According to r2SCAN meta-GGA, BaPd2Zn2 (space group Fddd, No. 70) has a compression modulus of 49 GPa.

At the r2SCAN meta-GGA level, Cd2SiTe4 (space group I-42m) shows a compression modulus of 26 GPa.